Simulation summary

DFT (r2SCAN) run on Si(111) bearing one H on each top Si atom, 7.8 per nm² of these then exchanged for Cl, one impact of a neutral 25 eV Ar atom, 0° incidence, line of flight 1.72 Å from Cl located 2.1 Å above the top and 1.72 Å from Si located at the top, surface temperature 0 K (remark: not checked against measurements; one trajectory, not a mean) finished: ΔE_lasting = E(relaxed slab with Ar) + E(whatever left it, at rest) − E(untouched slab) − E(free Ar) = 6.63 eV